EAM (force field) predicts that the (001) facet of Ag2CoCu2 (space group I4/mmm) (slab thickness = 9.0 Å) has a surface energy of 0.94 J/m². optB88-vdW gives the (10-10) surface of TiTa6Nb2 (space group P-3m1) (8.0 Å film) (remark: doubtful: it includes the strain energy of another functional's geometry) a surface energy of 2.63 J/m². r2SCAN+SOC gives the (100) facet of OSiZr3 (space group Cmcm) (slab thickness = 7.0 Å) (remark: doubtful: it includes the strain energy of another functional's geometry) a surface energy of 2.03 J/m². PET-MAD-S 1.6 (machine-learned potential) gives the (11-20) facet of AgCl5Na4 (space group R-3m) (slab thickness = 7.9 Å) a surface energy of 0.38 J/m².